BaBiS$_2$F in Aem2, no. 39 was studied in r²SCAN+rVV10, where its volume equals 24.9 Å³/atom.
Within DFT-r2SCAN, Sr$_3$YGaN$_4$ in P2$_1$/m, no. 11 (nonmagnetic calculation) is found to have a volume of 18.2 Å³/atom.
Within r²SCAN+rVV10, Pb$_2$Au$_4$O$_8$(O$_2$) in C2/m, no. 12 is found to have a density of 8.08 g/cm³ and a cohesive energy of 3.55 eV/atom.
Y3ScP4 in C2/m was studied in DFT-r2SCAN, where its bulk modulus equals 92 GPa.
Within DFT-r2SCAN, Cu$_2$Pd$_3$Se$_4$ in P2$_1$, no. 4 is found to have a net magnetic moment of 0.00 μB/atom.
PtIn$_2$Se$_5$ in I$\bar{4}$m2, no. 119 was studied in DFT-r2SCAN, where its volume equals 26.1 Å³/atom.
Within DFT-r2SCAN, VCo$_3$Pd$_2$(10$\bar{1}$0) surface in P$\bar{6}$2m, no. 189 is found to have a work function of 4.49 eV.
AgFeBr4 in P-42c was studied in r²SCAN+U+rVV10, where its density equals 4.27 g/cm³ and its energy above competing phases equals 40 meV/atom.
InReS$_3$ in I$\bar{4}$m2, no. 119 was studied in r²SCAN+rVV10, where its net magnetic moment equals 0.00 μB/atom.
Bi2B9S9 in P-1 was studied in r²SCAN+rVV10, where its shear modulus equals 28 GPa and its Young's modulus equals 69 GPa.
MoCo2Pt in I-4m2 was studied in DFT-r2SCAN, where its volume equals 13.1 Å³/atom.
Nb$_3$Fe$_8$Zn in P3m1, no. 156 was studied in DFT-PBEsol, where its shear modulus equals 102 GPa and its Young's modulus equals 266 GPa.
MgAl$_2$SiC$_3$ in Pnma, no. 62 was studied in DFT-HSE06, where its computed least direct gap equals 3.09 eV.
Within DFT-r2SCAN, ZnW$_2$O$_5$ in P3m1, no. 156 (remark: the magnetic order is undecided) is found to have a net magnetic moment of 0.03 μB/atom.
Within r²SCAN+D4, C$_{15}$H$_7$N$_5$Se in P2$_1$, no. 4 is found to have a formation energy of 0.15 eV/atom.
LaMnAlO4 in P3 was studied in r²SCAN+U, where its formation energy equals -3.13 eV/atom.